Simulation summary

CdMg3O4 in No. 65 by LDA → electron effective mass m* 0.29 m_e
HgMg4STe4 in R3m by r2SCAN → electron effective mass m* 0.14 m_e
half-Heusler HfIrSb by r2SCAN → electron effective mass m* 0.22 m_e
Li2Al2SSe3 in No. 5 by r2SCAN → electron effective mass m* 0.41 m_e
Ba2PdH4 in No. 139 by LAK → electron effective mass m* 0.62 m_e
CuCdI3 in No. 12 by rVV10 → electron effective mass m* 0.20 m_e
TiSiO4 in No. 119 by PBEsol (remark: doubtful) → electron effective mass m* 3.62 m_e
MgGa4O7 in C2/c by r2SCAN+D3(BJ)-ATM → electron effective mass m* 0.33 m_e
GeBiTe3 in No. 148 by HSE06+D3(BJ) → electron effective mass m* 0.11 m_e
CsScSe2 in No. 160 by SCAN → electron effective mass m* 0.66 m_e
KTlI2 in No. 160 by HSE06 → electron effective mass m* 0.37 m_e
CuMg2GaS4 in No. 82 by MVS → electron effective mass m* 0.28 m_e